Computed values

With ωB97X-D3(BJ), we obtain for the homogeneous gas reaction in which Ti(CH₃)Cl₃ and SiH₂Cl₂ swap ligands to yield TiHCl₃ and SiHCl₂CH₃ an activation entropy at 298 K and 1 bar (from separated reactants, singlet path) of -194.5 J/(mol K) and a zero-point contribution to the activation enthalpy (from separated reactants, singlet path) of 10.9 kJ/mol. With ωB97X-D3(BJ), we obtain for the gas-phase protolysis Pt(MeCp)(CH3)(OH)2 + H2O → Pt(MeCp)(OH)3 + CH4 an activation entropy at 298 K and 1 bar (from separated reactants, singlet path) of -161.1 J/(mol K) and a zero-point contribution to the activation enthalpy (from separated reactants, singlet path) of -2.1 kJ/mol. Calculations on the gas-phase oxidative addition of CH₃CH₂I to Pt(PF₃)₃ to form Pt(C₂H₅)I(PF₃)₃ with ωB97X-D3(BJ) yield an activation entropy at 298 K and 1 bar (from separated reactants, singlet path) of -177.6 J/(mol K) and a zero-point contribution to the activation enthalpy (from separated reactants, singlet path) of -0.4 kJ/mol. With ωB97X-D3(BJ), we obtain for the abstraction reaction RhH(PF₃)₄ + Cl → Rh(PF₃)₄ + HCl in the gas phase an activation entropy at 298 K and 1 bar (from separated reactants, doublet path) of -108.9 J/(mol K) and a zero-point contribution to the activation enthalpy (from separated reactants, doublet path) of -4.2 kJ/mol. Calculations on the gas-phase ligand exchange WH2Cp2 + Al(N(CH3)2)3 → WH(N(CH3)2)Cp2 + AlH(N(CH3)2)2 with ωB97X-D3(BJ) yield an activation entropy at 298 K and 1 bar (from separated reactants, singlet path) of -206.3 J/(mol K) and a zero-point contribution to the activation enthalpy (from separated reactants, singlet path) of 0.8 kJ/mol. Calculations on the gas-phase abstraction pathway from Ga(C₂H₅)₃ + NH₂ to Ga(C₂H₄)(C₂H₅)₂ + NH₃ with ωB97X-D3(BJ) yield an activation entropy at 298 K and 1 bar (from separated reactants, doublet path) of -165.9 J/(mol K) and a zero-point contribution to the activation enthalpy (from separated reactants, doublet path) of 3.9 kJ/mol. Calculations on the gas-phase silylation Ru(Me-amd)2(CO)2 + SiH2Cl2 → Ru(Me-amd)(SiHCl2)(CO)2 + HMe-amd (HMe-amd: N,N'-dimethylacetamidine, Me-amd: N,N'-dimethylacetamidinate) with ωB97X-D3(BJ) yield an activation entropy at 298 K and 1 bar (from separated reactants, singlet path) of -227.0 J/(mol K) and a zero-point contribution to the activation enthalpy (from separated reactants, singlet path) of 8.7 kJ/mol. With ωB97X-D3(BJ), we obtain for the homogeneous gas reaction in which VCl₄ and SiH(CH₃)₃ swap ligands to yield VHCl₃ and SiCl(CH₃)₃ an activation entropy at 298 K and 1 bar (from separated reactants, doublet path) of -162.9 J/(mol K) and a zero-point contribution to the activation enthalpy (from separated reactants, doublet path) of 3.4 kJ/mol. Calculations on the protonolysis reaction SiF₄(g) + H₂O₂(g) → SiF₃OOH(g) + HF(g) with ωB97X-D3(BJ) yield an activation entropy at 298 K and 1 bar (from separated reactants, singlet path) of -146.8 J/(mol K) and a zero-point contribution to the activation enthalpy (from separated reactants, singlet path) of -3.9 kJ/mol. With ωB97X-D3(BJ), we obtain for the gas-phase oxidative addition Ru(dmbd)(CO)2 + H2S → RuH(dmbd)(SH)(CO)2 (dmbd: 2,3-dimethylbutadiene) an activation entropy at 298 K and 1 bar (from separated reactants, singlet path) of -165.8 J/(mol K) and a zero-point contribution to the activation enthalpy (from separated reactants, singlet path) of 4.4 kJ/mol. Calculations on the protonolysis reaction Ga(C₂H₅)₂I(g) + HI(g) → Ga(C₂H₅)I₂(g) + C₂H₆(g) with ωB97X-D3(BJ) yield an activation entropy at 298 K and 1 bar (from separated reactants, singlet path) of -146.1 J/(mol K) and a zero-point contribution to the activation enthalpy (from separated reactants, singlet path) of 0.9 kJ/mol. With ωB97X-D3(BJ), we obtain for the protonolysis reaction SiF₄(g) + PH₃(g) → PH₂SiF₃(g) + HF(g) an activation entropy at 298 K and 1 bar (from separated reactants, singlet path) of -133.7 J/(mol K) and a zero-point contribution to the activation enthalpy (from separated reactants, singlet path) of -1.0 kJ/mol. Calculations on the gas-phase protolysis Ru(dmpd)2 + N2H4 → Ru(NH2NH)(dmpd) + Hdmpd (Hdmpd: 2,4-dimethyl-1,3-pentadiene, dmpd: 2,4-dimethylpentadienyl) with ωB97X-D3(BJ) yield an activation entropy at 298 K and 1 bar (from separated reactants, singlet path) of -171.9 J/(mol K) and a zero-point contribution to the activation enthalpy (from separated reactants, singlet path) of -6.9 kJ/mol. Calculations on the gas-phase abstraction Cu(Me-amd) + NH2 → Cu(CH3NC(CH3)NCH2) + NH3 (Me-amd: N,N'-dimethylacetamidinate) with ωB97X-D3(BJ) yield an activation entropy at 298 K and 1 bar (from separated reactants, doublet path) of -171.3 J/(mol K) and a zero-point contribution to the activation enthalpy (from separated reactants, doublet path) of 6.0 kJ/mol. Calculations on the protonolysis reaction SiCl(CH₃)₃(g) + PH₃(g) → CH₃SiCl(CH₃)PH₂(g) + CH₄(g) with ωB97X-D3(BJ) yield an activation entropy at 298 K and 1 bar (from separated reactants, singlet path) of -150.1 J/(mol K) and a zero-point contribution to the activation enthalpy (from separated reactants, singlet path) of 3.0 kJ/mol. Calculations on the protonolysis reaction SiCl₄(g) + HBr(g) → SiBrCl₃(g) + HCl(g) with ωB97X-D3(BJ) yield an activation entropy at 298 K and 1 bar (from separated reactants, singlet path) of -130.1 J/(mol K) and a zero-point contribution to the activation enthalpy (from separated reactants, singlet path) of -0.8 kJ/mol. Calculations on the protonolysis reaction MoF₆(g) + CH₃SH(g) → Mo(CH₃S)F₅(g) + HF(g) with ωB97X-D3(BJ) yield an activation entropy at 298 K and 1 bar (from separated reactants, singlet path) of -165.6 J/(mol K) and a zero-point contribution to the activation enthalpy (from separated reactants, singlet path) of 0.7 kJ/mol. Calculations on the gas-phase reaction Ru(C2H5)Cp(CO)2 + GeH₄ → RuHCp(CO)2 + GeH₃CH₂CH₃ with ωB97X-D3(BJ) yield an activation entropy at 298 K and 1 bar (from separated reactants, singlet path) of -147.3 J/(mol K) and a zero-point contribution to the activation enthalpy (from separated reactants, singlet path) of 2.5 kJ/mol. Calculations on the gas-phase protolysis MnCp2 + CH3C(O)OH → Mn(CH3C(O)O)Cp + CpH with ωB97X-D3(BJ) (remark: a ground state's spin is unsure) yield an activation entropy at 298 K and 1 bar (from separated reactants, sextet path) of -160.6 J/(mol K) and a zero-point contribution to the activation enthalpy (from separated reactants, sextet path) of -12.0 kJ/mol. Calculations on the protonolysis reaction Ga(C₂H₅)₃(g) + HBr(g) → Ga(C₂H₅)₂Br(g) + C₂H₆(g) with ωB97X-D3(BJ) yield an activation entropy at 298 K and 1 bar (from separated reactants, singlet path) of -148.0 J/(mol K) and a zero-point contribution to the activation enthalpy (from separated reactants, singlet path) of 3.4 kJ/mol. Calculations on the gas-phase oxidative addition of Si₂H₆ to IrH(CO)₃ to form IrH(SiH₃)₂(CO)₃ with ωB97X-D3(BJ) yield an activation entropy at 298 K and 1 bar (from separated reactants, singlet path) of -159.0 J/(mol K) and a zero-point contribution to the activation enthalpy (from separated reactants, singlet path) of 6.2 kJ/mol. Calculations on the gas-phase protolysis MoCp2Cl2 + HCl → MoCpCl3 + CpH with ωB97X-D3(BJ) (remark: spin-contaminated) yield an activation entropy at 298 K and 1 bar (from separated reactants, singlet path) of -148.0 J/(mol K) and a zero-point contribution to the activation enthalpy (from separated reactants, singlet path) of -8.1 kJ/mol. With ωB97X-D3(BJ), we obtain for the protonolysis reaction SiCl₂(OCH₃)₂(g) + CH₃OH(g) → SiCl(OCH₃)₃(g) + HCl(g) an activation entropy at 298 K and 1 bar (from separated reactants, singlet path) of -175.9 J/(mol K) and a zero-point contribution to the activation enthalpy (from separated reactants, singlet path) of 6.9 kJ/mol. Calculations on the gas-phase Rh(hfac)(CO)₂ + CH₃OH oxidative addition yielding RhH(CH₃O)(hfac)(CO)₂ (hfac: hexafluoroacetylacetonate) with ωB97X-D3(BJ) yield an activation entropy at 298 K and 1 bar (from separated reactants, singlet path) of -157.5 J/(mol K) and a zero-point contribution to the activation enthalpy (from separated reactants, singlet path) of -7.6 kJ/mol.